Task: estimate the ωB97X-D3(BJ) result for gaseous MoI4.
Answer: permanent electric dipole moment (μ) 0.00 D

Q: What does CCSD(T)//ωB97X-D3(BJ) give for gaseous SiH2(NEtMe) (name: (ethylmethylamido)dihydridosilicon) (remark: not checked against measurements)?
A: The vertical IP is 6.87 eV, the AIE is 6.16 eV, the VEA is 0.37 eV, the electron affinity (adiabatic) is 1.14 eV and the VDE of the anion is 1.94 eV.

Task: estimate the PBE0-D3(BJ)//ωB97X-D3(BJ) result for the pre-reactive complex for the protonolysis reaction BBr3 + N2H4 → BBr2NHNH2 + HBr in the gas phase (singlet) (remark: not checked against measurements).
Answer: 298 K enthalpy referenced to the isolated reactants -145.0 kJ/mol

Q: What does rev-vdW-DF2//r²SCAN+rVV10 give for Zr(NEtMe)4 adsorbed on 4H-SiC(0001), with one OH on each top Si atom (coverage 0.56 per nm², intact) (remark: not checked against measurements; an idealized termination)?
A: The adsorption energy, defined as E(adsorbate/surface) − E(surface) − E(free adsorbate) is -0.67 eV.

Q: What does HSE06 give for the SiO2/4H-SiC(1-100) interface with one nearby C atom replaced by Si (0.2 Å into the amorphous SiO2 from interface 1, at a site bonded to 1 O + 3 Si) (remark: one site in one model; this method missed its lab check)?
A: The isotropic Si-29 hyperfine coupling constant of the atom with the largest spin density, charge state -1 is -412.7 MHz.

Task: estimate the CCSD(T)//ωB97X-D3(BJ) result for the gas-phase ion-pair formation e⁻ + SnF2Cl2 → SnFCl2⁺ + F⁻ + e⁻ (remark: not checked against measurements).
Answer: thermochemical threshold at 0 K 10.38 eV

Task: estimate the ωB97M-V/SMD//B3LYP-D4 with no outer waters result for the aqueous conversion of [TiOCl(H2O)4]⁺ (distorted octahedral, singlet) to [TiCl(OH)2(H2O)3]⁺ (octahedral, singlet) (balanced by liquid water) (remark: not checked against measurements).
Answer: standard Gibbs energy difference (products − reactants) at 25 °C 4.0 kJ/mol

Q: What does r2SCAN give for an O atom (bonded to 2 In and 1 Ga; 2.72 Å from the defect) at an O vacancy (charge 0; the missing O was bonded to 1 Ga and 2 Zn; nearest metals Ga at 1.4 Å, Zn at 1.8 Å, Zn at 1.9 Å, Ga at 2.9 Å and Ga at 3.0 Å) in amorphous InGaZnO4 (cooled at 3 K/ps) (remark: such values missed their lab check; a learned potential made the glass)?
A: The C_Q(¹⁷O) is 4.27 MHz and the quadrupolar asymmetry parameter η_Q is 0.74.

Task: estimate the r²SCAN+rVV10 result for a Cl atom (bonded to Si of the surface; accepting an H bond from N) of reacted SiH2Cl2 (split into ClH4NSi (with NH2 from the slab, with no bond to the surface) and Cl (on Si)) on silicon (100) surface (2×1) whose dimers each carry one hydrogen atom and one NH2 group, with all the groups on the same side of the row (coverage 0.85 per nm²) (remark: other products may be lower).
Answer: adsorbate–surface Cl–Si bond length 2.11 Å, H···A contact length of the accepted hydrogen bond (D = N) 2.57 Å and height z (z = 0 at the top heavy atom of the adsorbate-free surface) 0.3 Å

Task: estimate the LAK on r²SCAN geometries result for an O atom (bonded to 4 Zn; to 3 Zn without the defect; 3.60 Å from the defect) at interstitial H (charge +1; as a hydroxyl; nearest metals Zn at 2.5 Å, Zn at 2.5 Å, In at 2.7 Å, In at 2.9 Å and Zn at 3.1 Å) in non-crystalline In-Zn oxide of metal composition In:Zn = 1:2 (remark: such values missed their lab check; a learned potential made the glass; includes a lasting rearrangement of the glass).
Answer: C_Q(¹⁷O) -2.38 MHz

Task: estimate the r²SCAN+rVV10 result for the reaction Hf(NMe2)4 → C8H23HfN4* + H* (by C-H scission; Hf(NMe2)4 = tetrakis(dimethylamido)hafnium) at a full inhibitor layer of hexafluoroacetylacetone (enol) (bound by Hhfac → C5HO2F6* + ½ H2; 2.5 per nm²) on bare Ru(0001) (1.57 nm² cell) (remark: the inhibitors move aside, over an unknown barrier).
Answer: q_Bader of the reacting Ru atom at the transition state 0.04 e, q_Bader of the reacting C atom at the transition state 0.56 e and q_Bader of the reacting H atom at the transition state -0.15 e

Task: estimate the HSE06-D3(BJ)//r²SCAN+rVV10 result for the reaction Zn* + F* + CH3SH(g) → Zn(SCH3)* + HF(g) at a top Zn atom (originally bonded to 4 F and 1 O) on fluorinated w-ZnO(10-10) (11.9 F/nm²) (1.34 nm² cell) (remark: not checked against measurements; the surface is metastable, as it has a lower form).
Answer: ΔE of ligand uptake -0.81 eV